Computed values

O vacancy near the amorphous SiO₂/amorphous InGaZnO₄ interface (model 2), distance to interface 2 = 4.4 Å, in a-InGaZnO₄, nearest neighbors 1 × Ga, 1 × In, 1 × Zn by HSE06 (remark: one site in one model; the defect moves or rebonds away from this site) -> net spin moment (charge state +2) 0.00 μB, shortest distance across the vacancy, Ga-Zn (charge state +2) 2.90 Å
defect complex of an oxygen vacancy and an added nitrogen atom near the a-Al₂O₃/a-InGa₃Zn₂O₈ heterointerface, within non-crystalline Al₂O₃, 0.4 Å from interface no. 2 by HSE06 (remark: one site in one model) -> net spin moment (charge state -1) 0.00 μB, length of the N atom's shortest bond, to Al (charge state -1) 1.803 Å, intrinsic atomic orbital (IAO) charge of the N atom (charge state -1) -1.06 e